Task: estimate the harmonic transition-state theory on RPBE//rev-vdW-DF2 result for cyclo[C(CHCH3)CHCHCHCHCH](ads) + O(ads) → cyclo[C(CHCH2)CHCHCHCHCH](ads) + OH(ads) on Mo(321).
Answer: 200 °C forward rate constant per site at unit coverages, log10(k/s⁻¹) -0.1, 300 °C forward rate constant per site at unit coverages, log10(k/s⁻¹) 2.0, 400 °C forward rate constant per site at unit coverages, log10(k/s⁻¹) 3.6 and 300 °C reverse rate constant per site at unit coverages, log10(k/s⁻¹) 5.2

Q: What does harmonic transition-state theory on optB88-vdW//rev-vdW-DF2 give for CH2C(O)CHC(CH)O* → CH2C(O)CHC(C)O* + H* on Ru(10-11) (remark: the same calculation in rev-vdW-DF2 missed its lab check on barriers)?
A: The log₁₀ of the forward rate constant kf (s⁻¹) at 200 °C is 9.1, the log₁₀ of the forward rate constant kf (s⁻¹) at 300 °C is 9.9, the log₁₀ of the forward rate constant kf (s⁻¹) at 400 °C is 10.5 and the 300 °C reverse rate constant per site at unit coverages, log10(k/s⁻¹) is 6.3.

Task: estimate the harmonic transition-state theory on optB88-vdW//rev-vdW-DF2 result for the reaction Rh(CH2CHCCH2)* → Rh* + CH2CHCCH2* on Rh(111) (remark: the same calculation in rev-vdW-DF2 missed its lab check on barriers; the saddle has no imaginary mode on a rigid slab).
Answer: log₁₀ of the forward rate constant kf (s⁻¹) at 200 °C 9.2, log₁₀ of the forward rate constant kf (s⁻¹) at 300 °C 9.8, log₁₀ of the forward rate constant kf (s⁻¹) at 400 °C 10.2 and 300 °C reverse rate constant per site at unit coverages, log10(k/s⁻¹) 11.7

Task: estimate the harmonic transition-state theory on RPBE//rev-vdW-DF2 result for the reaction SiHF3* → SiF3* + H* on Ni/Si-terminated NiSi(111).
Answer: log₁₀ of the forward rate constant kf (s⁻¹) at 200 °C 5.6, log₁₀ of the forward rate constant kf (s⁻¹) at 300 °C 6.6, log₁₀ of the forward rate constant kf (s⁻¹) at 400 °C 7.3, 300 °C reverse rate constant per site at unit coverages, log10(k/s⁻¹) -1.4 and reactive sticking coefficient at 300 °C (log10) -9.6

Task: estimate the harmonic transition-state theory on RPBE//rev-vdW-DF2 result for hfac* + N2H4* → Hhfac* + NH2NH* on Ir(211) (Hhfac: hexafluoroacetylacetone (enol), hfac: hexafluoroacetylacetonate).
Answer: 200 °C forward rate constant per site at unit coverages, log10(k/s⁻¹) 6.5, 300 °C forward rate constant per site at unit coverages, log10(k/s⁻¹) 7.6, 400 °C forward rate constant per site at unit coverages, log10(k/s⁻¹) 8.3 and 300 °C reverse rate constant per site at unit coverages, log10(k/s⁻¹) 10.0

Task: estimate the harmonic transition-state theory on r²SCAN+rVV10//rev-vdW-DF2 result for the formation of CH3C* and H* from adsorbed CH3CH on (010)-oriented ScSi with Sc/Si surface termination (Miller indices for c < a < b) (remark: the same calculation in rev-vdW-DF2 missed its lab check on barriers).
Answer: log₁₀ of the forward rate constant kf (s⁻¹) at 200 °C 4.2, log₁₀ of the forward rate constant kf (s⁻¹) at 300 °C 5.7, log₁₀ of the forward rate constant kf (s⁻¹) at 400 °C 6.7 and 300 °C reverse rate constant per site at unit coverages, log10(k/s⁻¹) 3.0

Q: What does harmonic transition-state theory on optB88-vdW//rev-vdW-DF2 give for the reaction Cu(iPr-amd)* → Cu* + iPr-amd* on Cu(111) (iPr-amd: N,N'-diisopropylacetamidinate) (remark: the same calculation in rev-vdW-DF2 missed its lab check on barriers)?
A: The log₁₀ of the forward rate constant kf (s⁻¹) at 200 °C is 8.0, the log₁₀ of the forward rate constant kf (s⁻¹) at 300 °C is 8.8, the log₁₀ of the forward rate constant kf (s⁻¹) at 400 °C is 9.3, the 300 °C reverse rate constant per site at unit coverages, log10(k/s⁻¹) is 10.4 and the reactive sticking coefficient at 300 °C (log10) is 0.0.

Task: estimate the harmonic transition-state theory on RPBE//rev-vdW-DF2 result for the reaction SiClOCH3* → SiOCH3* + Cl* on Si-terminated TaSi2(10-12).
Answer: log₁₀ of the forward rate constant kf (s⁻¹) at 200 °C 12.0, log₁₀ of the forward rate constant kf (s⁻¹) at 300 °C 12.2, log₁₀ of the forward rate constant kf (s⁻¹) at 400 °C 12.4 and 300 °C reverse rate constant per site at unit coverages, log10(k/s⁻¹) 7.2

Q: What does harmonic transition-state theory on rev-vdW-DF2 give for the reaction MoF2* + H* → MoF* + HF* on Si-terminated tetragonal MoSi2(112) (remark: this method missed its lab check on barriers; the surface itself rearranges)?
A: The 200 °C forward rate constant per site at unit coverages, log10(k/s⁻¹) is 8.5, the 300 °C forward rate constant per site at unit coverages, log10(k/s⁻¹) is 9.4, the 400 °C forward rate constant per site at unit coverages, log10(k/s⁻¹) is 10.0 and the 300 °C reverse rate constant per site at unit coverages, log10(k/s⁻¹) is 6.2.